{"compound": "Sb2S3", "space_group": "R-3m", "system": "+2.4% biaxial strain in the (0001) plane, other dimensions held", "method": "PET-OMat-S+D3(BJ) (machine-learned potential)", "lowest optical-branch frequency at the BZ center (negative for an imaginary mode) [1/cm]": 49.12}
{"compound": "orthorhombic MgZnSSe", "space_group": "No. 25", "system": "+1% uniaxial strain parallel to [001]", "method": "DFT-PBE", "lowest optical-branch frequency at the BZ center (negative for an imaginary mode) [1/cm]": 82.23, "direction-averaged optical dielectric constant": 5.359}
{"compound": "cubic GaAl3N4", "space_group": "No. 215", "method": "PBEsol+D3(BJ)", "lowest optical-branch frequency at the BZ center (negative for an imaginary mode) [1/cm]": 241.9}
{"compound": "rhombohedral NaSbTe2", "space_group": "No. 166", "system": "+2.4% uniaxial strain parallel to [0001]", "method": "DFT-PBEsol", "lowest optical-branch frequency at the BZ center (negative for an imaginary mode) [1/cm]": 84.19}